Calculated properties

HISS gives Fe incorporated on the Ga sublattice adjacent to a F interstitial defect (Fe_{Ga}–F_{i}) in α-GaN (net spin 3 μB at charge +1 and 4 μB at charge 0, in a metastable form at charge +1) (remark: the same atoms are lower as another defect; the pair isn't bound at some charges; from an extrapolated curve; such values missed their lab check) an E_rel (q = +1, from the q = 0 geometry) of 0.56 eV and a S (q = +1, from the q = 0 geometry) of 18.
r²SCAN+rVV10 gives the band of the Si-Cl stretch of Cl bonded to Rh and Si (one mode per cell) at the reacting site before the step SiH2Cl* → SiH2* + Cl* (earlier: SiH2Cl2 dissociates at its bond to Cl) on Rh(111) (clean) (1.0 nm² cell) a mean length of the bonds involved in the stretch of 2.173 angstrom, a bond-projected interatomic force constant in Cartesian coordinates of 7.0 eV/Å² and a relative contribution of the named vibration to the band of 55 %.
r²SCAN with half a core hole predicts that an O atom (neighbours Ga at 1.85 Å (which has 5 O), Ga at 1.87 Å (4 O), In at 2.27 Å (6 O)) in amorphous phase of In-Ga-Zn-O with 1:4:1 cation stoichiometry (defect-free, quenched sample 3, 1 eV broadening, energy scale calibrated to ZnO's measured peak) (remark: such values missed their lab check; a learned potential made the glass) has a photon energy at which the O K-edge absorption cross section first reaches 0.25 Mb of 532.04 eV, a centroid energy of the O K-edge absorption spectrum between 528 and 548 eV of 538.94 eV and an energy of the absorption maximum in the single-peaked O K-edge spectrum of 535.9 eV.
RPBE//r²SCAN+rVV10 gives the reaction GeH3SiH3(g) + H* → GeH3* + SiH4(g) (exchange with a surface group; the molecule's Ge atom gives one of its own H atoms to the leaving group, and takes the surface's) at a surface Ge atom on H-covered Ge(111) (1.25 nm² cell) (remark: not checked against measurements) an activation barrier relative to the adsorbed state of 1.40 eV, a transition-state energy relative to the separated reactants of 1.59 eV, a reverse barrier from the adsorbed products of 1.68 eV and an effective energy barrier including the desorption step (largest climb from any state to any later state) of 1.59 eV.
HISS predicts that C on As's site next to a vacancy of Ga in zinc-blende GaAs (F-43m) (net spin 1 μB at charge -1 and 2 μB at charge -2, in a metastable form at charge -1) (remark: may be a broken-symmetry spin state; the pair isn't bound at some charges; such values missed their lab check) has a ħω_eff, charge state q = -1, along the -1/-2 configuration coordinate of 12 meV, an E_rel (q = -2, from the q = -1 geometry) of 0.36 eV, a S (q = -2, from the q = -1 geometry) of 26 and a ħω_eff, charge state q = -2, along the -1/-2 configuration coordinate of 13 meV.
optB88-vdW//rev-vdW-DF2 predicts that MoF5 on Si-terminated Mo3Si(110) with 7.4 Cl atoms per nm² preadsorbed (1.35 nm² cell) (remark: the same calculation in rev-vdW-DF2 missed its lab check on clean surfaces; the layer rearranges into a higher form than its reference, and a lower one may exist; it may split as it lands) has a chemisorption or physisorption energy (negative if bound) of -1.16 eV.
PBEsol on r²SCAN geometries gives Be incorporated on the Si sublattice (Be_{Si}) in ZrSi2 (Cmcm) (the lowest of the inequivalent sites) (remark: not checked against measurements) a solution energy of Be relative to bulk Be and bulk Si of 0.21 eV.
PBEsol ΔSCF on r²SCAN+rVV10 geometries gives a surface Si atom (bonded to 3 N, and to Cl of the adsorbate; 0.4 Å above the adsorbate-free surface's top heavy atom) beside reacted BCl3 (split into BCl2 (on N) and Cl (on Si)) on bare (10-10)-oriented β-Si3N4 surface (coverage 0.76 per nm²) (remark: its lab check passed, but had no case like this; other products may be lower) a Si 2p3/2 core-level binding energy (CLBE, from the surface's pre-adsorption vacuum level, aligned to one measured peak) of 107.84 eV and a XPS chemical shift of Si 2p3/2 from the substrate component of 0.56 eV.
PBE0-D3(BJ)//ωB97X-D3(BJ) gives the bimolecular gas-phase exchange NbI5 + SiH(CH3)3 → NbHI4 + SiI(CH3)3 (remark: not checked against measurements) a molar reaction enthalpy ΔrH at T = 298 K of -17.8 kJ/mol.
r²SCAN on r²SCAN+rVV10 geometries gives a free-standing (011) film of 12 cation layers cut from polar orthorhombic (Pca21) Hf0.5Zr0.5O2 (polar axis c, Hf and Zr in alternate planes, bare) (remark: not checked against measurements; includes the effect of the field from its faces' net charge; it may have no barrier to the lower form; only metastable) a surface excess energy per unit area relative to the parent crystal, averaged over both sides of 2.006 J m⁻² and an energy measured from that of the bulk P21/c monoclinic structure of 445.8 meV per cation.
r²SCAN (VASP) predicts that substitutional Te on the Si site at the (5,3) triple Shockley stacking fault on the (0001) plane in SiC (P63mc) (4H polytype, Zhdanov numbers counted towards the Si face, charge 0) has a tellurium Bader net charge at the nearest site to the fault plane of 1.2 e, a d_min(Te–C) at the site closest to the fault plane of 2.080 angstrom, a Te off-site displacement (site nearest the fault plane) of 0.31 angstrom, a Q_Bader(Te), far from the fault of 1.2 e, a d_min(Te–C) far from the fault of 2.110 angstrom and an off-center displacement of Te far from the fault of 0.34 angstrom.
PBEsol predicts that the band of the bend of SiH bonded to three Si (2 modes per cell) at the reacting site after the step Cl* + H* → HCl(g) (at two top atoms that face each other across a trough (Ge-Cl and Ge-H)) on otherwise H-covered Si(110) (1.3 nm² cell) (remark: the product may have lower forms) has a harmonic vibrational frequency (intensity-weighted average) of 579 cm⁻¹.
HSE06 ΔSCF on r²SCAN+rVV10 geometries predicts that a Cl atom (bonded to Al, and to Al of the surface; Cl-Al 2.39 Å, Cl-surface Al 2.24 Å) of intact adsorbed AlCl3 on AlN(0001), with three F for every four top Al atoms (coverage 1.00 per nm²) (remark: not checked against measurements; the slab has an unscreened polarization field; partly dissociated, with a bond stretched by over 18%; at best metastable, as a reacted form is lower; a bond of the surface opens) has an EB(Cl 2p3/2) − EB(Cl 2p3/2, Cl bonded to Al in AlCl3 gas) of -0.72 eV.
rev-vdW-DF2 predicts that the reaction cyclo[CH2CH2CH2CH2CH2CH2CHCH]* → cyclo[CH2CH2CH2CHCH2CH2CHCH]* + H* on Al/Cu-terminated η2-CuAl(001) (axes b < c < a) has a C–H distance in the transition state, breaking bond of 1.72 angstrom, a magnitude of the imaginary frequency at the transition state in the rigid-slab approximation of 1080 cm⁻¹, a transition-state net Bader charge of the adsorbate of -0.65 e and a zero-point vibrational energy correction to the forward reaction barrier of -0.17 eV.
LAK on r²SCAN geometries gives an O atom (bonded to 3 Zn; 3.63 Å from the defect) at an O vacancy (charge +2; the missing O was bonded to 2 Ga and 1 Zn; nearest metals Ga at 1.6 Å, Ga at 2.0 Å, Zn at 2.4 Å, Ga at 3.3 Å and Zn at 3.3 Å) in amorphous phase of In-Ga-Zn-O with 1:3:6 cation stoichiometry (remark: such values missed their lab check; a learned potential made the glass; includes a lasting rearrangement of the glass) a ¹⁷O QCC (C_Q) of 3.49 MHz.
harmonic transition-state theory on rev-vdW-DF2 gives the reaction Ni(CH2CHCH2)(Cp)* → Ni(CH2CHCH2)* + (Cp)* on Ni-terminated δ-Ni2Si(100) (axes b < a < c) precovered with 7.6 H per nm² (1.05 nm² cell) (remark: this method missed its lab check on clean surfaces' barriers; the layer rearranges into a higher form than its reference, and a lower one may exist; may be too fast, as any rise to the separated fragments isn't counted) a base-10 logarithm of the reaction probability per incident gas molecule at 300 °C, if not blocked by the layer of 0.0.
HSE06 on r²SCAN geometries predicts that cubic SrTiO3 (Pm-3m) doped with Sn on 12.5% of the Ti sites (2.1×10²¹ cm⁻³) (periodic array of neutral dopants, at the undoped r2SCAN lattice, no spin-orbit coupling) (remark: not checked against measurements) has a calculated host bandgap before doping of 3.307 eV.
CCSD(T) with a fixed core hole on r²SCAN+rVV10 geometries gives an F atom (bonded to C; one of 3 alike) of gaseous 2,2,2-trifluoroethanol (CF3CH2OH) (isolated molecule) an EB(F 1s) − EB(F 1s, F bonded to H in HF gas) of 0.04 eV.
r2SCAN gives AlN (P63mc) at a doping level of 3.0×10²¹ cm⁻³ (6.25% substitution of N by Te) (periodic array of neutral dopants, at the undoped r2SCAN lattice, no spin-orbit coupling) (remark: not checked against measurements; the structure may be peculiar to so small a cell) a calculated mean energy of the minority-spin Te p level in the gap relative to the VBM of 0.88 eV, a calculated E − EV at the bottom of the minority-spin Te p gap level of 0.56 eV, a calculated highest energy of the minority-spin Te p-like gap state above the top of the valence band of 1.37 eV, a filling fraction of the minority-spin Te p state in the bandgap of 100 % and a fraction of the minority-spin Te p in-gap state localized on Te of 47 %.
r2SCAN predicts that α-Ga2O3 (R-3c) with F on 2.08% of the O sites (1.3×10²¹ cm⁻³) (periodic array of neutral dopants, at the undoped r2SCAN lattice) (remark: the same calculation in HSE06 missed its lab check) has a relative change in optical effective mass due to spin-orbit coupling for the undoped host with rigid bands at the same electron density of 0.0 %.
r²SCAN+rVV10 gives the reaction In-O + H2 → In-H + H-O of one molecule with one In-O bond in vitreous In2O3 (at one 2.24 Å bond picked as typical, with the attacked In bonded to 6 O, and the leaving O to 4 In at angles of 97°, 99° and 111° to the bond) (remark: this method missed its lab check on reaction energies; a learned potential made the glass; other bonds change too; the search is unsure in glasses with a metal; reducing the cations instead may be far more favourable) a ΔG_rxn (25 °C, each gas at 1 bar) of 1.38 eV, a ΔG_rxn (400 °C, each gas at 1 bar) of 1.87 eV and a ΔG_rxn (900 °C, each gas at 1 bar) of 2.52 eV.
r2SCAN predicts that La incorporated on the Al sublattice adjacent to interstitial O (La_{Al}–O_{i}) in corundum (Al2O3) (charge 0, C1 symmetry, local vibrational mode: the highest of 2, mainly a stretch of O-O) (remark: its lab check passed, but had no case like this) has a harmonic vibrational frequency of 1077 cm⁻¹, a harmonic frequency ω with the defect oxygen atom labeled as ¹⁸O instead of ¹⁶O of 1046 cm⁻¹ and a localized-mode frequency in the harmonic approximation with an O at 1.43 Å from the defect's O labeled as ¹⁸O rather than ¹⁶O of 1051 cm⁻¹.
r²SCAN+rVV10 on rescaled r²SCAN geometries gives one Ar atom captured by the Al monovacancy in ScAl (Pm-3m) (Ar next to 8 Sc and 1 Al, including the vacancy's formation, Ar taken from Ar gas, removed Al referred to the pure element) (remark: not checked against measurements) a solution energy without ZPE correction of 5.48 eV and a heat of solution with the ZPE correction calculated in r2SCAN of 5.51 eV.
r²SCAN-D4/SMD//B3LYP-D4 with no outer waters gives the aqueous half-reaction [SbF4(OH)2]⁻ + 2 H⁺ + 2 e⁻ ⇌ [SbF4(H2O)]⁻ + H2O (remark: the same calculation in ωB97M-V/SMD missed its lab check; the method's mean absolute error on like measurements is 0.26 V) a standard reduction potential vs. SHE of 0.35 V.